Simulation summary

crystal	space group	case	theory	V/N [Å^3/atom]
ThCoBN	P4/nmm	no spin	DFT-r2SCAN	12.4